DFT results

Crystal & Symmetry & System & Functional & Remark & Result \\
\hline
ZrHfO$_{4}$ & Cmmm & - & DFT-LDA & - & direction-averaged optical dielectric constant 4.890; polarization-averaged long-wavelength refractive index 2.211 \\
Ta$_{2}$NbSi$_{6}$ & C222 & - & PET-OMat-S (machine-learned potential) & - & mean atomic volume 15 Å³ per atom \\
MgCd$_{2}$Zn$_{3}$O$_{6}$ & Cm & (100) plane strained biaxially by +1.2% & mBJ & - & directionally averaged hole effective mass (harmonic mean) 1.132 mₑ \\
V$_{2}$AgO$_{4}$ & Pmma & - & PBE+U & - & mean atomic volume 14 Å³ per atom \\
CrFe$_{4}$ & C2/m & - & MACE-MPA-0 (machine-learned potential) & - & softest optical mode frequency at q = 0 (negative if unstable) 143.8 cm^-1 \\
SnGe & R-3m & -4.5% biaxial strain in the (11-20) plane, other dimensions held & r2SCAN meta-GGA & - & density of electronic states g(E) within roughly 0.2 eV on either side of the Fermi level 0.143 states/eV per atom; elastic strain energy 52.42 meV atom⁻¹; avg. in-plane stress (+ = tension) -6.829 GPa \\
Li$_{6}$CoMnN$_{4}$ & I222 & - & PET-OMat-S (machine-learned potential) & without LO-TO splitting & top zone-centre optical mode 640 cm^-1 \\
ZnCr2O4 & Fd-3m & -2.4% biaxial strain in the (001) plane & LDA+U & not the ground state; doubtful: it includes the strain energy of another functional's geometry & elastic strain energy 8.114 meV atom⁻¹ \\